Within PBEsol, the (11-20) face of Al₃Ga₂P₂As₃ (space group R3m) (d_slab = 7.9 Å) is found to have a surface energy σ of 0.80 J/m2.
The (110) face of B2 AlNi (space group Pm-3m) (d_slab = 18.4 Å) was studied in PBEsol (remark: doubtful: it includes the strain energy of another functional's geometry), where its surface energy σ equals 1.86 J/m2.
The (11-20) face of ordered Ba₀.₅Sr₀.₅O (space group R-3m) (d_slab = 5.7 Å) was studied in vdW-DF-cx (remark: doubtful: it includes the strain energy of another functional's geometry), where its surface energy σ equals 1.45 J/m2.
Within r2SCAN, the (100) face of Ga₃PtY (space group I-4m2) (d_slab = 4.1 Å) (remark: doubtful: it includes the strain energy of another functional's geometry) is found to have a surface energy σ of 1.21 J/m2.
Within PBEsol, the (010) face of ordered Ba₀.₂Sr₀.₈O (space group Immm) (d_slab = 10.4 Å) is found to have a surface energy σ of 0.49 J/m2.
The (11-20) surface of TiNbAlC (space group P-3m1) (4.6 Å film) was studied in PET-MAD-S 1.6 (machine-learned potential), where its surface energy σ equals 2.67 J/m2.
Within PBE, the (11-20) surface of InGaAlAs3 (space group P3m1) (8.2 Å film) (remark: doubtful: it includes the strain energy of another functional's geometry) is found to have a surface energy σ of 0.50 J/m2.
Within PET-OMat-S (machine-learned potential), the (010) face of AgAu₂ (space group Immm) (d_slab = 6.1 Å) is found to have a surface energy σ of 0.86 J/m2.
The (101) face of D0c AlPt₃ (d_slab = 4.5 Å) was studied in PET-MAD-S 1.6 (machine-learned potential), where its surface energy σ equals 1.73 J/m2.
The (010) face of AlScLuN₃ (space group Imm2) (d_slab = 6.8 Å) was studied in PET-OMAD-S (machine-learned potential), where its surface energy σ equals 1.01 J/m2.
The (110) face of MgO (d_slab = 14.9 Å) was studied in PBE (remark: doubtful: it includes the strain energy of another functional's geometry), where its surface energy σ equals 2.33 J/m2. As measured, MgO (Fm-3m) has a surface energy of 1.2 J/m² (single crystal, solid-vapour).
Within WC, the (11-20) surface of NiRu (space group R-3m) (6.6 Å film) is found to have a surface energy σ of 3.10 J/m2.
The (110) surface of chalcopyrite AgInSe2 (space group I-42d) (10.9 Å film) was studied in PET-MAD-S 1.6+D3(BJ) (machine-learned potential), where its surface energy σ equals 0.46 J/m2.
Within PBEsol, the (11-20) face of NiRu₂ (space group P-3m1) (d_slab = 5.3 Å) is found to have a surface energy σ of 2.97 J/m2.
The (10-10) face of Ti₂CN (space group P-3m1) (d_slab = 10.4 Å) was studied in MACE-MPA-0 (machine-learned potential), where its surface energy σ equals 2.75 J/m2.
Within LDA, the (11-20) face of AlInCTe (space group R3m) (d_slab = 3.9 Å) (remark: doubtful: it includes the strain energy of another functional's geometry) is found to have a surface energy σ of 0.76 J/m2.